Simulation summary

[LAK on r2SCAN geometries] amorphous InGaZnO4 of low density (4.75 g/cm³), O atom (bonded to 1 Ga and 2 Zn; 3.17 Å from the defect) at an O vacancy holding one H (charge -1; as H on metal; the missing O was bonded to 2 In and 1 Zn; nearest metals In at 2.1 Å, In at 2.1 Å, Zn at 2.2 Å, Zn at 2.7 Å and Zn at 3.6 Å) (remark: such values missed their lab check; a learned potential made the glass; metals trap two of the electrons, and in HSE06 such forms are almost never as stable as charge +1): quadrupole coupling C_Q of ¹⁷O = 4.13 MHz